First-principles data

K2AlF5 in P4/mmm; DFT (PBE); energy of formation -3.2 eV/atom